{"compound": "reaction Ru(dmbd)(CO)* → Ru(CO)* + dmbd* on Ru(10-11)", "system": "dmbd: 2,3-dimethylbutadiene", "method": "rev-vdW-DF2", "remark": "this method puts whole depositions too far uphill", "reaction energy relative to isolated adsorbed species, without coadsorbate interactions [eV]": -0.06}
{"compound": "reaction Ni(dmap)2* + H* → Ni(dmap)* + Hdmap* on Ni(111)", "system": "Hdmap: 1-dimethylamino-2-propanol, dmap: 1-dimethylamino-2-propoxide", "method": "optB88-vdW//rev-vdW-DF2", "remark": "this method puts whole depositions too far uphill", "reaction energy relative to isolated adsorbed species, without coadsorbate interactions [eV]": 0.41}